{"compound": "TlCuThSe3", "space_group": "Cmcm", "system": "Cu vacancy", "method": "HSE06", "remark": "further charges may be stable", "(+1/−1) thermodynamic transition level above the valence band edge [eV]": 0.05, "(+1/−1) thermodynamic transition level below the conduction band edge [eV]": 2.21}
{"compound": "Zn3V4(PO4)6", "space_group": "P-1", "system": "(010) surface, ending in O (out of VO3) over VO2 (out of VO3) and P", "method": "r2SCAN+U", "V magnetic moment (topmost sites, within atomic spheres) [μB]": 1.50}
{"compound": "AgIn2AsSe2", "space_group": "I-4m2, No. 119", "method": "r2SCAN+rVV10", "formation energy per atom [eV/atom]": -0.4}
{"compound": "hafnium zirconate (HfZrO4)", "space_group": "Pc, No. 7", "system": "defect pair of Al substituting for Hf and Al substituting for Zr, ordered arrangement of the alloy atoms", "method": "r2SCAN", "remark": "the host may rearrange around Al_Hf–Al_Zr(0)", "(0/−2) thermodynamic transition level above the valence band edge [eV]": 0.67}
{"compound": "baddeleyite (zirconium oxide)", "system": "Nb substituting for Zr", "method": "r2SCAN with HSE06 band edges", "zero-phonon transition energy for hole capture by the q = 0 defect [eV]": 3.78, "relaxation energy for hole capture in charge state 0 [eV]": 0.80, "mean phonon energy of the q → q + 1 hole-capture transition with q = 0 [meV]": 79, "HR factor S, lower limit (h⁺ capture, charge state 0)": 10.1, "classical activation barrier to radiationless hole capture at a centre of charge 0 [eV]": 2.75, "free-to-bound emission peak (radiative hole capture, initial q = 0) [eV]": 2.97}
{"compound": "Zn(VxAl1−x)2O4 (x = 0.75)", "space_group": "I4_1/a, No. 88", "system": "random alloy", "method": "r2SCAN+U", "mean magnitude of m_s(V) inside atomic spheres [μB]": 1.50}
{"compound": "perovskite SrBiO3", "system": "self-trapped hole", "method": "r2SCAN", "remark": "no self-trapped carrier was found", "E_ST [eV]": 0.00}
{"compound": "SrGa2.5Al1.5O7", "space_group": "C2/c, No. 15", "system": "random alloy", "method": "r2SCAN", "V/N [A^3/atom]": 14}
{"compound": "Li4TaNb3O12", "space_group": "R3", "system": "self-trapped hole", "method": "r2SCAN", "E_ST [eV]": 0.73, "level position above the VBM [eV]": 2.08, "lattice deformation energy [eV]": 1.35, "hopping barrier [eV]": 0.20}
{"compound": "olivine-type calcium thiosilicate", "system": "Cl substituting for S, Wyckoff 8d, x = 0.17, y = 0.54, z = 0.27, optimal growth conditions for forming this defect", "method": "r2SCAN with HSE06 band edges", "formation energy with the Fermi level at midgap [eV]": 1.00}
{"compound": "YBiSe3", "space_group": "P2_1/m, No. 11", "system": "Pb substituting for Bi, Δμ at the growth limit of lowest defect ΔH_f", "method": "r2SCAN+rVV10 with HSE06 band edges", "formation energy at the VBM for charge state -1 [eV]": 1.10}
{"compound": "Nb2SiSe4", "space_group": "P21/c", "method": "r2SCAN+rVV10", "layer exfoliation energy [meV Å⁻²]": 20.2, "energy of exfoliation [meV per atom]": 67, "ionisation energy I of the free-standing layer [eV]": 4.96, "electron affinity of an isolated layer [eV]": 4.46}
{"compound": "In2AsP", "space_group": "I-42d, No. 122", "system": "P on the As site, Δμ at the growth limit of lowest defect ΔH_f", "method": "r2SCAN+rVV10 with HSE06 band edges", "formation energy at the VBM for charge state 0 [eV]": 0.04}
{"compound": "La4NiO8", "space_group": "Cmmm", "method": "r2SCAN", "energy above hull (E_hull) [meV per atom]": 53, "cohesive energy [eV/atom]": 6.36, "D_calc [g/cm^3]": 6.88}
{"compound": "La2Ti4O11", "space_group": "C2/c", "system": "(100) surface, ending in O over La, from the bulk band edges", "method": "HSE06", "conduction band minimum below the vacuum level [eV]": 2.5}
{"compound": "strontium monoaluminate (SrAl2O4)", "space_group": "C2, No. 5", "system": "(001) facet, terminated by Al over O, from the bulk band edges", "method": "HSE06", "ionisation energy [eV]": 7.6}
{"compound": "CuMnCrO4", "space_group": "Imma", "system": "(110) surface, ending in MnCrO2 over 2 O, from the bulk band edges", "method": "r2SCAN", "conduction band minimum below the vacuum level [eV]": 4.6}
{"compound": "barium manganese arsenide (BaMn2As2)", "space_group": "I4/mmm, No. 139", "system": "(101) facet, terminated by a half layer of Ba over Mn, from the bulk band edges", "method": "r2SCAN", "ionisation energy [eV]": 2.5}
{"compound": "calcium ferrite-type strontium scandate", "system": "O monovacancy, 4c position, (x, y, z) = (0.07, 0.25, 0.57), growth chemical potentials minimizing the defect's E_form", "method": "r2SCAN with HSE06 band edges", "remark": "further charges may be stable", "formation energy with the Fermi level at midgap [eV]": -1.17}
{"compound": "Al4SiO8", "space_group": "C2/m, No. 12", "system": "Si self-interstitial", "method": "r2SCAN with HSE06 band edges", "(−1/−2) thermodynamic transition level above the valence band edge [eV]": 6.48, "(−1/−2) thermodynamic transition level below the conduction band edge [eV]": 0.15}
{"compound": "cesium hydrogen sulfide (CsSH)", "space_group": "I4/m, No. 87", "system": "(211) facet, terminated by H over Cs2S2", "method": "r2SCAN+rVV10", "tensile surface stress τ averaged over in-plane directions [N/m]": 0.2}
{"compound": "CuPdF5", "space_group": "C2/c, No. 15", "method": "r2SCAN+rVV10", "formation energy per atom [eV/atom]": -1.6}
{"compound": "MgCd3Te4", "space_group": "P-43m, No. 215", "system": "Mg monovacancy", "method": "r2SCAN+rVV10 with HSE06 band edges", "remark": "further charges may be stable", "luminescence band width at room temperature for capture of an electron by the defect with charge -1 [eV]": 0.34}
{"compound": "SrxY1−xPtSn (x = 0.5)", "space_group": "Pnma, No. 62", "system": "random alloy", "method": "r2SCAN", "mixing enthalpy [meV per atom]": 18.0, "regular-solution interaction parameter [eV per shared site]": 0.216, "D_calc [g/cm^3]": 9.64, "volume expansion relative to Vegard's rule [%]": 0.0}